Simulation summary

Q: What does r2SCAN+rVV10 give for KBrCl [No. 139]?
A: The calculated energy band gap is 2.56 eV.